collision theory for hard spheres 5 Å across run on TiI₄ + GeH₃ → TiI₃ + GeH₃I (abstraction, gas phase) (remark: not checked against measurements; no saddle was found, and the real rate may be far lower) finished: upper bound on log10(k_∞/cm³ molecule⁻¹ s⁻¹) at 100 °C = -9.6, upper bound on log10(k_∞/cm³ molecule⁻¹ s⁻¹) at 200 °C = -9.5, upper bound on log10(k_∞/cm³ molecule⁻¹ s⁻¹) at 300 °C = -9.5, upper bound on log10(k_∞/cm³ molecule⁻¹ s⁻¹) at 400 °C = -9.4
collision-limit rate theory on PW6B95-D3(BJ)//ωB97X-D3(BJ) run on the gas-phase ligand exchange Ta(CH3)4Cl + Al(CH3)3 → Ta(CH3)5 + Al(CH3)2Cl (remark: not checked against measurements; no saddle was found, and the real rate may be far lower) finished: upper bound on log10(k_∞/cm³ molecule⁻¹ s⁻¹) at 100 °C = -11.8, upper bound on log10(k_∞/cm³ molecule⁻¹ s⁻¹) at 200 °C = -11.2, upper bound on log10(k_∞/cm³ molecule⁻¹ s⁻¹) at 300 °C = -10.8, upper bound on log10(k_∞/cm³ molecule⁻¹ s⁻¹) at 400 °C = -10.5
collision-limit rate theory on ωB97M-V//ωB97X-D3(BJ) run on gas-phase reaction ZrH₃Cl + H₂ → ZrH₄ + HCl (remark: this method missed its lab check on rates; no saddle was found, and the real rate may be far lower) finished: upper bound on log10(k_∞/cm³ molecule⁻¹ s⁻¹) at 100 °C = -38.2, upper bound on log10(k_∞/cm³ molecule⁻¹ s⁻¹) at 200 °C = -32.0, upper bound on log10(k_∞/cm³ molecule⁻¹ s⁻¹) at 300 °C = -28.0, upper bound on log10(k_∞/cm³ molecule⁻¹ s⁻¹) at 400 °C = -25.1
collision-limit rate theory on PBE0-D3(BJ)//ωB97X-D3(BJ) run on the gas-phase ligand exchange AlHCl2 + BH3 → AlH2Cl + BH2Cl (remark: not checked against measurements; no saddle was found, and the real rate may be far lower; the pair may be trapped as a complex) finished: upper bound on log10(k_∞/cm³ molecule⁻¹ s⁻¹) at 100 °C = -16.4, upper bound on log10(k_∞/cm³ molecule⁻¹ s⁻¹) at 200 °C = -14.7, upper bound on log10(k_∞/cm³ molecule⁻¹ s⁻¹) at 300 °C = -13.7, upper bound on log10(k_∞/cm³ molecule⁻¹ s⁻¹) at 400 °C = -12.9
collision-limit rate theory on ωB97M-V//ωB97X-D3(BJ) run on ligand-exchange pathway from TiH₃I + BH₃ to TiH₄ + BH₂I in the gas phase (remark: not checked against measurements; no saddle was found, and the real rate may be far lower; the pair may be trapped as a complex) finished: upper bound on log10(k_∞/cm³ molecule⁻¹ s⁻¹) at 100 °C = -26.0, upper bound on log10(k_∞/cm³ molecule⁻¹ s⁻¹) at 200 °C = -22.5, upper bound on log10(k_∞/cm³ molecule⁻¹ s⁻¹) at 300 °C = -20.2, upper bound on log10(k_∞/cm³ molecule⁻¹ s⁻¹) at 400 °C = -18.6
collision-limit rate theory on ωB97M-V//ωB97X-D3(BJ) run on gas-phase reaction TiHCl₃ + H₂ → TiH₂Cl₂ + HCl (remark: this method missed its lab check on rates; no saddle was found, and the real rate may be far lower) finished: upper bound on log10(k_∞/cm³ molecule⁻¹ s⁻¹) at 100 °C = -32.4, upper bound on log10(k_∞/cm³ molecule⁻¹ s⁻¹) at 200 °C = -27.2, upper bound on log10(k_∞/cm³ molecule⁻¹ s⁻¹) at 300 °C = -23.7, upper bound on log10(k_∞/cm³ molecule⁻¹ s⁻¹) at 400 °C = -21.3
collision-limit rate theory on PW6B95-D3(BJ)//ωB97X-D3(BJ) run on ligand-exchange pathway from WOF₄ + Al(CH₃)₂Cl to WOClF₃ + Al(CH₃)₂F in the gas phase (remark: not checked against measurements; no saddle was found, and the real rate may be far lower; a second search found a slower path, over a saddle) finished: upper bound on log10(k_∞/cm³ molecule⁻¹ s⁻¹) at 100 °C = -9.6, upper bound on log10(k_∞/cm³ molecule⁻¹ s⁻¹) at 200 °C = -9.6, upper bound on log10(k_∞/cm³ molecule⁻¹ s⁻¹) at 300 °C = -9.5, upper bound on log10(k_∞/cm³ molecule⁻¹ s⁻¹) at 400 °C = -9.5
collision theory for hard spheres 5 Å across run on gas-phase activation of PH₃ by Rh(Me-amd)(CO) to give the oxidative addition product RhH(Me-amd)(PH₂)(CO), Me-amd: N,N'-dimethylacetamidinate (remark: not checked against measurements; no saddle was found, and the real rate may be far lower; may be far slower at low pressure) finished: upper bound on log10(k_∞/cm³ molecule⁻¹ s⁻¹) at 100 °C = -9.4, upper bound on log10(k_∞/cm³ molecule⁻¹ s⁻¹) at 200 °C = -9.3, upper bound on log10(k_∞/cm³ molecule⁻¹ s⁻¹) at 300 °C = -9.3, upper bound on log10(k_∞/cm³ molecule⁻¹ s⁻¹) at 400 °C = -9.3